Computed values

W3MoS2Se6 in P-6m2, neutral Mo interstitial, 36-atom cell
functional: DFT (LDA)
remark: doubtful
net spin magnetisation per cell: 0.269 Bohr magnetons
highest spin magnetic moment among all atomic sites: 0.068 Bohr magnetons

Sc3FeGa3Sn2 in P-62m, neutral Fe-on-Ga antisite, 27-atom cell, from the pure elements
functional: DFT (PBEsol)
energy of formation: 0.86 eV

ordered W1.5Mo1.5Pt in P4mm, substitutional gallium impurity at the platinum site (next to 4 Mo and 8 W), 1/8 substitution
functional: r2SCAN+SOC
substitution energy: 0.39 eV

Ba2 Br1 F2 I1 in P4mm, neutral bromine vacancy, supercell of 24 atoms
functional: DFT (r2SCAN)
computed max. energy gap near EF: 3.723 eV
computed occupied-unoccupied gap: 0.734 eV

Mo1 V3 in Cmcm, (001) surface, d_slab = 4.3 Å
functional: vdW-DF3-opt2
workfunction: 4.83 eV

Hf4RuRh3 in I4/mmm, (100) surface, 9.0 Å film
functional: HISS
workfunction: 4.32 eV

Ag9Cu3Sn4 in Pm, Ge substituting for Sn (site 4 of 4), 1 in 8
functional: r2SCAN+SOC
DOS near EF (about ±0.4 eV): 0.279 states/eV per atom

Pt3 S5 Se1 in Cm, two-dimensional (2D) nanosheet, 1-layer slab
functional: HSE06+D3
cleavage energy: 0.34 J m-2

Co1 Ga1 Ru1 Zr1 in F-43m, (110) surface, d_slab = 10.8 Å
functional: DFT (r2SCAN)
workfunction: 4.14 eV

Hf2 N3 V1 in P-3m1, (10-10) surface, d_slab = 10.8 Å
functional: HSE12+SOC
remark: doubtful
ionization energy: 3.68 eV

wadsleyite (Mg2SiO4) in Imma, substitutional gallium impurity at the silicon site, 1/4 substitution
functional: r2SCAN-L
remark: doubtful: it includes the strain energy of another functional's geometry
substitution energy: 4.72 eV

ordered AuBr0.5I0.5 in P42cm, two-dimensional (2D) nanosheet, thickness of 4 layers
functional: r2SCAN+D3(BJ)
electron band mass: 1.07 m_e

Pt1 Sn2 in P21/c, (010) surface, d_slab = 9.9 Å
functional: hybrid DFT (HSE06)
computed bandgap energy: 0.00 eV

Au1 In1 Sn1 in F-43m, substitutional mercury impurity at the indium site, 1/8 substitution
functional: DFT (r2SCAN)
remark: doubtful
DOS near EF (about ±0.4 eV): 0.310 states/eV per atom

S4 Se4 Sn3 Ta1 in Pm, substitutional arsenic impurity at the selenium site (site 1 of 3), 1/8 substitution
functional: r2SCAN+D3(BJ)
DOS near EF (about ±0.4 eV): 0.152 states/eV per atom

SrAuBi in F-43m, neutral Sr vacancy, 24-atom cell
functional: DFT (PBEsol)
DOS near EF (about ±0.4 eV): 0.377 states/eV per atom

Lu1 Ni1, slab model of the (010) surface, around 8 angstroms thick, outermost lutetium swapped out for scandium
functional: DFT (PBEsol)
average nearest-neighbor distance ⟨dNN⟩: 2.494 Å
height difference Δz between the highest and lowest atoms: 5.700 Å
nearest-neighbor distance between a substituted site and the rest of the film: 2.568 Å

Al1 Ca2 Ga4 Zn3 in P-4m2, substitutional nickel impurity at the aluminum site, 1/4 substitution
functional: DFT (r2SCAN)
DOS near EF (about ±0.4 eV): 0.318 states/eV per atom

Al2 Pt3 Zn1 Zr3, slab model of the (010) surface, ~12 Å thick ({10-10} of the parent hexagonal lattice), outermost Pt replaced by Ni
functional: hybrid DFT (HSE06)
computed bandgap energy: 0.00 eV

Ga2 Mo1 Ti3 in Cmmm, (100) surface, d_slab = 4.3 Å
functional: DFT (r2SCAN)
DOS near EF (about ±0.2 eV): 1.136 states/eV per atom

C2 Eu1 in I4/mmm, neutral europium vacancy, carbon-rich, 24 atoms/cell
functional: hybrid DFT (HSE06)
remark: doubtful: it includes the strain energy of another functional's geometry
energy of formation: 5.41 eV

Ag1 Cu2 Pd3 in P-3m1
functional: DFT (LDA)
DOS near EF (about ±0.2 eV): 0.480 states/eV per atom

ordered Rh2ZnSn0.5Si0.5 in P4/mmm, neutral rhodium vacancy, supercell of 32 atoms
functional: DFT (r2SCAN)
average outward displacement of the defect's nearest neighbors: -0.030 Å
maximum displacement of a host atom from its unrelaxed position: 0.195 Å

Hf1 Pt2 Se8 Sn1 in C2/m, neutral hafnium-on-platinum antisite defect, supercell of 24 atoms
functional: OFR2
DOS near EF (about ±0.4 eV): 0.212 states/eV per atom